DFT results

compound  symmetry  theory  result
C14H18F4I2N2S2  P-1  r²SCAN+rVV10  electron density of states mass 3.1 m_e; effective density of conduction states at 300 K 1.4e+20 per cm³; distance to the next conduction band 0.11 eV; hole mass 14 m_e; hole density of states mass 11 m_e; effective density of valence states at 300 K 9.7e+20 per cm³
tetragonal Ag₄LiF₅  I4, tetragonal  r2SCAN  electron density of states mass 0.70 m_e; effective density of conduction states at 300 K 1.5e+19 per cm³; hole mass 3.7 m_e; hole density of states mass 16 m_e; effective density of valence states at 300 K 1.6e+21 per cm³; distance to the next valence band 0.00 eV
orthorhombic Tl₂KCl₃  Immm, orthorhombic  r²SCAN+rVV10  electron density of states mass 0.94 m_e; effective density of conduction states at 300 K 2.3e+19 per cm³; distance to the next conduction band 0.54 eV; hole mass 0.87 m_e; hole density of states mass 1.8 m_e; effective density of valence states at 300 K 6e+19 per cm³
monoclinic LaNaRb₂Cl₆  P2₁/c, monoclinic  r²SCAN+rVV10  electron density of states mass 34 m_e; effective density of conduction states at 300 K 5.1e+21 per cm³; distance to the next conduction band 0.00 eV; hole mass 17 m_e; hole density of states mass 19 m_e; effective density of valence states at 300 K 2.1e+21 per cm³
monoclinic HgPb₂S₂I₂  C2/m, monoclinic  r²SCAN+rVV10  electron density of states mass 0.63 m_e; effective density of conduction states at 300 K 1.2e+19 per cm³; distance to the next conduction band 0.78 eV; hole mass 2.3 m_e; hole density of states mass 5.3 m_e; effective density of valence states at 300 K 3e+20 per cm³
orthorhombic CdLi₂P₄O₁₂  Pnma, orthorhombic  r2SCAN  electron density of states mass 0.59 m_e; effective density of conduction states at 300 K 1.1e+19 per cm³; distance to the next conduction band 0.87 eV; hole mass 10 m_e; hole density of states mass 8.6 m_e; effective density of valence states at 300 K 6.3e+20 per cm³
orthorhombic VCsOF₃  Pbam, orthorhombic  r²SCAN+U  electron density of states mass 21 m_e; effective density of conduction states at 300 K 2.4e+21 per cm³; distance to the next conduction band of its spin 0.00 eV; hole density of states mass 40 m_e; effective density of valence states at 300 K 6.4e+21 per cm³; distance to the next valence band of its spin 0.00 eV
orthorhombic YBa₂TlO₅  Cmc2₁, orthorhombic  r2SCAN  electron density of states mass 0.39 m_e; effective density of conduction states at 300 K 6.2e+18 per cm³; distance to the next conduction band 0.87 eV; hole mass 5.4 m_e; hole density of states mass 4.6 m_e; effective density of valence states at 300 K 2.5e+20 per cm³
SrBr2  Pnma  r²SCAN+rVV10  electron density of states mass 0.34 m_e; effective density of conduction states at 300 K 4.9e+18 per cm³; distance to the next conduction band 0.22 eV; hole mass 2.1 m_e; hole density of states mass 2.1 m_e; effective density of valence states at 300 K 7.4e+19 per cm³
trigonal Gd₂H₂IBr₃  P3m1, trigonal  r²SCAN+rVV10  electron density of states mass 24 m_e; effective density of conduction states at 300 K 2.9e+21 per cm³; distance to the next conduction band of its spin 0.00 eV; hole mass 2.3 m_e; hole density of states mass 4.7 m_e; effective density of valence states at 300 K 2.6e+20 per cm³
rhombohedral InYNa₂Br₆  R3, rhombohedral  r²SCAN+rVV10  electron density of states mass 8.0 m_e; effective density of conduction states at 300 K 5.7e+20 per cm³; distance to the next conduction band 0.02 eV; hole mass 3.5 m_e; hole density of states mass 3.8 m_e; effective density of valence states at 300 K 1.8e+20 per cm³
rhombohedral VTiO₃  R-3, rhombohedral  r²SCAN+U  electron density of states mass 19 m_e; effective density of conduction states at 300 K 2e+21 per cm³; distance to the next conduction band of its spin 0.00 eV; hole mass 3.9 m_e; hole density of states mass 3.4 m_e; effective density of valence states at 300 K 1.6e+20 per cm³
BeMnGa4Se8  P-4  r2SCAN  electron density of states mass 0.36 m_e; effective density of conduction states at 300 K 5.5e+18 per cm³; distance to the next conduction band of its spin 0.18 eV; hole mass 2.0 m_e; hole density of states mass 4.0 m_e; effective density of valence states at 300 K 2e+20 per cm³
monoclinic Tl₂B₂Se₇  C2/c, monoclinic  r²SCAN+rVV10  electron density of states mass 3.8 m_e; effective density of conduction states at 300 K 1.9e+20 per cm³; distance to the next conduction band 0.07 eV; hole mass 0.99 m_e; hole density of states mass 1.9 m_e; effective density of valence states at 300 K 6.5e+19 per cm³
RaTe2  I4/mcm  r²SCAN+rVV10  electron density of states mass 1.5 m_e; effective density of conduction states at 300 K 4.5e+19 per cm³; distance to the next conduction band 0.61 eV; hole mass 0.48 m_e; hole density of states mass 0.64 m_e; effective density of valence states at 300 K 1.3e+19 per cm³
triclinic C₂₄H₁₆F₄N₂O₄  P-1, triclinic  r²SCAN+rVV10  electron density of states mass 16 m_e; effective density of conduction states at 300 K 1.7e+21 per cm³; distance to the next conduction band 0.49 eV; hole mass 9.1 m_e; hole density of states mass 9.0 m_e; effective density of valence states at 300 K 6.8e+20 per cm³
monoclinic Cd₃TeO₆  P2₁/c, monoclinic  r2SCAN  electron density of states mass 0.21 m_e; effective density of conduction states at 300 K 2.5e+18 per cm³; distance to the next conduction band 3.10 eV; hole mass 3.2 m_e; hole density of states mass 6.4 m_e; effective density of valence states at 300 K 4e+20 per cm³
orthorhombic BiCdCa₂P  Cmc2₁, orthorhombic  r²SCAN+rVV10  electron density of states mass 0.16 m_e; effective density of conduction states at 300 K 1.6e+18 per cm³; distance to the next conduction band 0.38 eV; hole mass 0.42 m_e; hole density of states mass 1.6 m_e; effective density of valence states at 300 K 5e+19 per cm³
monoclinic CsUP₂O₈  C2/m, monoclinic  r²SCAN+U  electron density of states mass 6.8 m_e; effective density of conduction states at 300 K 4.4e+20 per cm³; distance to the next conduction band of its spin 0.07 eV; distance to the conduction bottom of the other spin 0.21 eV; hole density of states mass 28 m_e; effective density of valence states at 300 K 3.7e+21 per cm³
monoclinic Pb₂SiS₄  P2₁/c, monoclinic  r2SCAN  electron density of states mass 1.7 m_e; effective density of conduction states at 300 K 5.7e+19 per cm³; distance to the next conduction band 0.00 eV; hole mass 2.4 m_e; hole density of states mass 4.5 m_e; effective density of valence states at 300 K 2.4e+20 per cm³
tetragonal InAgCaF₆  P4₂nm, tetragonal  r2SCAN  electron density of states mass 0.56 m_e; effective density of conduction states at 300 K 1e+19 per cm³; distance to the next conduction band 1.22 eV; hole mass 5.1 m_e; hole density of states mass 22 m_e; effective density of valence states at 300 K 2.7e+21 per cm³
monoclinic PuNa₃Sb₂Se₆  C2/m, monoclinic  r²SCAN+rVV10  electron density of states mass 14 m_e; effective density of conduction states at 300 K 1.4e+21 per cm³; distance to the next conduction band of its spin 0.00 eV; hole density of states mass 24 m_e; effective density of valence states at 300 K 2.9e+21 per cm³; distance to the next valence band of its spin 0.04 eV
rhombohedral SrSiF  R-3m, rhombohedral  r2SCAN  electron density of states mass 1.3 m_e; effective density of conduction states at 300 K 3.8e+19 per cm³; distance to the next conduction band 1.56 eV; hole mass 1.3 m_e; hole density of states mass 3.5 m_e; effective density of valence states at 300 K 1.6e+20 per cm³
Na3LiAg4F8  C2/m  r2SCAN  electron density of states mass 0.63 m_e; effective density of conduction states at 300 K 1.3e+19 per cm³; distance to the next conduction band 3.77 eV; hole mass 11 m_e; hole density of states mass 15 m_e; effective density of valence states at 300 K 1.5e+21 per cm³